We ran HSE06 on ReSi₅N₈ (P1) (far configuration) and found that its unit-cell parameter a is 5.733 Å, its lattice constant b is 7.865 Å, its c-axis lattice parameter is 7.877 Å and its closest separation of the Re atom pair is 4.569 Å.